Simulation summary

Task: estimate the transition-state theory on r²SCAN+rVV10 result for the reaction O-Co(EtCp)* + H2O → O-Co(OH)* + EtCpH (co-reactant's ligand exchange; following O-H* + Co(EtCp)2 → O-Co(EtCp)* + EtCpH; the grafted Co is bonded to one O and one OH of the surface) on α-cristobalite SiO2(101) with 4.9 single silanols per nm² (1.63 nm² cell) (remark: this method missed its lab check on barriers; a spin crossing wasn't calculated; the products lie above the transition state).
Answer: log10 of the rate of crossing the barrier in s⁻¹ (from the gas at 1 Torr, per free site, 100 °C) 0.3, log10 of the rate of crossing the barrier in s⁻¹ (from the gas at 1 Torr, per free site, 200 °C) 0.6, log10 of the rate of crossing the barrier in s⁻¹ (from the gas at 1 Torr, per free site, 300 °C) 0.9 and log10 of the rate of crossing the barrier in s⁻¹ (from the gas at 1 Torr, per free site, 400 °C) 1.1

Q: What does DFT (r2SCAN) give for a self-supporting film (orientation (110), thickness 1.83 nm) of tetragonal TiAl (titanium monoaluminide) [P4/mmm, tetragonal] (four-atom-cell indexing, 13 atomic layers, symmetric Al termination, T = 300 K, current direction [1-10]) (remark: not checked against measurements; magnetic here, unlike the bulk, perhaps spuriously; functionals differ widely on its moments)?
A: The ballistic conductance per width (Fermi level shifted by -0.2 eV) is 13.7 G₀/nm, the ballistic conductance per width (Fermi level shifted by -0.1 eV) is 13.5 G₀/nm, the ballistic conductance per width (Fermi level shifted by +0.1 eV) is 13.8 G₀/nm and the ballistic conductance per width (Fermi level shifted by +0.2 eV) is 15.1 G₀/nm.

Q: What does hybrid DFT (HSE06) give for a tungsten–yttrium defect pair (WHf–YHf) in HfZrO4 (hafnium zirconate) [Pc, monoclinic] (polar orthorhombic phase, Hf and Zr in alternate (001) planes, charge -1, spin 1, about C1 symmetry, nucleus: O with 1 W at 2.04 Å, 1 Hf at 2.13 Å and 1 Zr at 2.15 Å, 2.04 Å from the atom with the most spin)?
A: The net p spin on the atom (in its PAW sphere) is 0.019 electrons.

Task: estimate the r²SCAN with semicore states result for an O atom (bonded to 2 In and 1 Ga at 1.82 to 2.17 Å) in amorphous In-Ga-O with In:Ga = 1:2 (undefected host, quenched structure no. 3) (remark: such values missed their lab check; a learned potential made the glass).
Answer: quadrupole coupling C_Q of ¹⁷O 4.36 MHz

Q: What does DFT (r2SCAN) give for a Si dangling bond (backed by three Si, a centre of the Pb family) near the interface of Si(110)/SiO2/HfO2 system (0.8 Å into the Si from interface 4, the lower (110) face of Si against SiO2, total charge 0, reaction: Si• + H2 → Si-H + H) (remark: one path at one site in one model; the released atom ends up bonded, not free; the same calculation in HSE06 missed its lab check)?
A: The forward barrier is 0.55 eV, the reverse barrier is 0.57 eV and the reaction energy (final less initial state) is -0.03 eV.

Task: estimate the HSE06//r²SCAN+rVV10 result for the reaction NH2(surface) + 1/2 Br2(g) → Br(surface) + 1/2 N2(g) + H2(g) on GaN(0001) with a mixed termination of 75% Ga–NH2 and 25% Ga–NH3, after Br replaces 8.6 × 10¹⁴ NH2 per cm² (1.05 nm² surface cell) (remark: not checked against measurements; a rebuilt layer, which a real surface needn't reach; the polar slab has an unscreened field).
Answer: mean reaction energy (from zero up to this coverage) -0.07 eV

Task: estimate the B2GP-PLYP-D3(BJ)//ωB97X-D3(BJ) result for the gas-phase dissociation CrCp(CO)2(NO) → CrCp(CO)(NO) + CO (remark: not checked against measurements; the double hybrid and the other functionals disagree).
Answer: bond dissociation energy at 0 K 3.83 eV

Task: estimate the harmonic transition-state theory on optB88-vdW//rev-vdW-DF2 result for the reaction chd* → cyclo[CH2CHCHCHCHCH]* + H* on Ru(0001) precovered with 1.9 chd per nm² (1.59 nm² cell, chd: 1,3-cyclohexadiene) (remark: the same calculation in rev-vdW-DF2 missed its lab check on clean surfaces' barriers; may be too fast, as any rise to the separated fragments isn't counted).
Answer: log10 of the forward rate constant in s⁻¹ (200 °C) 12.6, log10 of the forward rate constant in s⁻¹ (300 °C) 12.7 and log10 of the forward rate constant in s⁻¹ (400 °C) 12.8

Q: What does ωB97X-D3(BJ) give for the vapor-phase abstraction reaction of SiH(CH3)3 with fluorine atoms producing SiH(CH2)(CH3)2 and HF?
A: The F-H distance (new bond in the second product) is 0.93 Å, the F-H Mayer bond order (new bond in the second product) is 0.97 and the Hirshfeld charge on the F in the second product is -0.22 e.

Task: estimate the rev-vdW-DF2 result for C2H4 adsorbed on Al-terminated Ni2Al3(10-11).
Answer: zero-point energy change on adsorption 0.02 eV, net Bader charge on the adsorbate -1.34 e, work function change on adsorption (one adsorbate per 1.21 nm²) 0.18 eV and highest harmonic wavenumber of the adsorbate 2954 cm-1

Task: estimate the PBE0-D3(BJ) on r²SCAN+rVV10 geometries result for the reaction Ca-O + H2 → Ca-H + H-O of one molecule with one Ca-O bond in amorphous CaMgSi2O6 (at one 2.31 Å bond picked for a low transition state, with the attacked Ca bonded to 6 O, and the leaving O to 1 Si and 2 Ca at angles of 108° and 132° to the bond) (remark: a learned potential made the glass; the attacked bond doesn't fully break).
Answer: computed gap of the cell at Γ (at the transition state) 5.39 eV and computed gap of the cell at Γ (in the product) 5.36 eV

Q: What does optB88-vdW//rev-vdW-DF2 give for the reaction HfH(NH2)Cl2* → Hf(NH2)Cl2* + H* on Hf/N-terminated HfN(100) (remark: this method puts whole depositions too far uphill)?
A: The reaction energy (each species adsorbed separately) is 1.08 eV.